crystal; symmetry; system; method; remark; result
monoclinic Cu2F2H3KO8P2; C2/m; (0 0 1) slab; DFT (r2SCAN); -; ionization potential 4.62 eV
TaFe3; P63/mmc; -; DFT (r2SCAN); -; volume 13.0 Å³ per atom
HoZnPO; P63mc; interstitial H; the study of a defect (r²SCAN, against HSE06's band edges); -; "formation energy of interstitial H⁺ at the valence-band top 1.35 eV; defect's formation energy in mid-gap, under the growth that favours it 0.56 eV"
tetragonal Al13Sc5Ti2; P4/mmm; (0 0 1) slab; DFT (r2SCAN); -; surface energy 1.26 J/m²
cubic AlO6Pb2Ta; Fm-3m; (1 0 0) slab; DFT (r2SCAN); -; ionization potential 5.55 eV
Sr3PtHf2O9; P21/c; -; DFT (r2SCAN); -; "overpotential of oxygen evolution 0.40 V; free energy of the step from OH to O 1.57 eV; free energy of adsorbed OH 0.54 eV; distance from 1.6 eV of the free energy of the step from OH to O 0.03 eV"
Cu4Pd12S7; I-43m; (110) surface; DFT (r2SCAN); on the CuPd2 side of (110), next to Pd; "barrier to splitting adsorbed H2 in r2SCAN 0.08 eV; transition-state energy for splitting H2 in r2SCAN -0.64 eV; energy of H2's fragments side by side in r2SCAN -0.81 eV"
tetragonal Cd3I4Te; I-4m2; -; r²SCAN+rVV10; -; bulk modulus 16 GPa